Formula  Symmetry  System  Functional  Remark  Result
a-GaZnO (Ga:Zn = 1:5)  -  Zn atom (bonded to 4 O; 3.69 Å from the defect) at an O vacancy (charge 0; the missing O was bonded to 1 Ga and 3 Zn; nearest metals Ga at 1.4 Å, Zn at 1.7 Å, Zn at 2.0 Å, Zn at 2.3 Å and Zn at 3.4 Å)  HSE06 on r2SCAN geometries  such values missed their lab check; a learned potential made the glass  ⁶⁷Zn quadrupolar coupling constant C_Q 22.1 MHz
α-quartz silica  P3_221, No. 154  Ga-on-Si substitution paired with a C-on-O substitution (Ga_Si–C_O), most stable geometry for each charge state  DD-r2SCAN  the pair may not be bound; depends on the cell's size; not checked against measurements  dε(-1/-2)/dP, referenced to the VBM -135 meV/GPa; pressure coefficient of E_C − ε(-1/-2) 264 meV/GPa
a shorted capacitor of polar (Pca21) ZrO2 (001) between W(110) electrodes  -  8 cation planes thick, bcc W strained to fit the film, abrupt single-domain model, polarization counted from cubic fluorite, with 1/2 N added for each outermost cation at its top interface, polarized toward the top interface, at the interface that the polarization points toward  r2SCAN+rVV10  not checked against measurements; the film reconstructed here  number of contacts per unit area between film Zr and electrode W atoms 30.0 per nm²; length of the shortest contact between zirconium in the film and tungsten in the electrode 2.80 Å; interatomic distance averaged over Zr(film)···W(electrode) contacts 3.39 Å
gaseous PtBr(CO)  -  name: bromo(carbonyl)platinum  binary-encounter-Bethe (BEB) theory on G0W0 levels//ωB97X-D3(BJ)  not checked against measurements  ionization rate constant K_iz for Maxwellian electrons at T_e = 2 eV 5.1e-16 m³/s; ionization rate constant K_iz for Maxwellian electrons at T_e = 3 eV 3.9e-15 m³/s; ionization rate constant K_iz for Maxwellian electrons at T_e = 5 eV 2.3e-14 m³/s; ionization rate constant K_iz for Maxwellian electrons at T_e = 10 eV 1.1e-13 m³/s